According to DFT-HSE06, SnGe3STe2Se (space group P1) (remark: doubtful: it includes the strain energy of another functional's geometry) has an alloy formation enthalpy from the Pm parent compounds SnGe3STe3 and SnGe3SSe3 of -0.363 meV atom⁻¹.

At the DFT (LDA) level, SnGe3STeSe2 (space group Pm) (remark: doubtful: it includes the strain energy of another functional's geometry) shows an alloy formation enthalpy from the Pm parent compounds SnGe3STe3 and SnGe3SSe3 of -6.577 meV atom⁻¹.